DFT results

At the DFT-HSE06 level, a neutral Cu-site vacancy in As₂Cu₂U in P-3m1, trigonal (30-atom simulation cell, with respect to the elemental phases) (remark: doubtful: it includes the strain energy of another functional's geometry) shows a defect formation energy of 0.83 eV. According to PBEsol+DMFT, a slab cut parallel to the (110) plane of Mg₂MnS₆Sc₂ (approximately 10 Å thick, indexed in the ordered unit cell, with O on the outermost S sites) has a largest lasting moment of a d shell in the paramagnet of 4.775 μB and a largest instantaneous moment of a d shell of 4.799 μB. At the MS-PBEl level, NiSiTa (10-11) in R-3m, rhombohedral (film thickness 13.2 Å) (remark: doubtful: it includes the strain energy of another functional's geometry) shows a surface energy of 2.33 J/m2. At the DFT-PBEsol level, Ca₂In₃Pd₂ in C2/m, monoclinic shows an energy of formation of -0.65 eV/atom. At the DFT-PBEsol level, MoO₄Zn (1 1 0) in P2/c, monoclinic (film thickness 3.6 Å) shows an ionization energy of 7.63 eV. According to DFT-PBEsol, AgCl₃Na₂ in Fmmm, orthorhombic has a lattice constant a of 5.537 Å, a lattice constant b of 5.538 Å, a lattice constant c of 16.59 Å, a density of 3.397 g/cm³, a mean distance to the nearest neighbour of 2.732 Å and a mean distance from Ag to its 6 nearest neighbours of 2.757 Å. At the DFT-r2SCAN level, F₆Ni₂Sr (11-20) in P-31m, trigonal (film thickness 10.4 Å) shows a net moment of 0.44 μB/atom. At the DFT-PBEsol level, a neutral Mo-on-W antisite defect in Mo₂NbW in Fm-3m, cubic (32 atoms per supercell) shows a density of states within about 0.4 eV of the Fermi level of 0.500 states/eV per atom. According to DFT-HSE06, Ge substituting for Ga (site 1 of 2) in BaSrGa2Al2 in P4mm (1 in 8) has a substitution energy of -0.02 eV. According to r2SCAN+D3(BJ), GaInSe₃ in Cmc2₁, orthorhombic has an energy of formation of -0.69 eV/atom. At the PET-MAD-S 1.6 (machine-learned potential) level, a neutral Pt-on-Zr antisite defect in AsPt₅Zr in P4/mmm, tetragonal (28-atom simulation cell, with respect to the elemental phases) shows a defect formation energy of 4.49 eV. At the v2-sregTM level, C₄NbTa₂W (1 1 0) in P4mm, tetragonal (film thickness 11.1 Å) shows a density of states within about 0.2 eV of the Fermi level of 0.408 states/eV per atom.